First-principles data

Task: estimate the r2SCAN+rVV10 result for a freestanding (112)-oriented tetragonal Hf0.5Zr0.5O2 (P42/nmc) thin film with a thickness of 8 cation layers (cations ordered in alternating Hf and Zr planes, 1 HCl added to each face of the 37 Å² surface cell, Miller indices for a 3.6 × 3.6 × 5.2 Å cell) (remark: not checked against measurements; it may have no barrier to the lower form; sensitive to the arrangement of H; only metastable).
Answer: magnitude of the vacuum-level step across the film 0.14 eV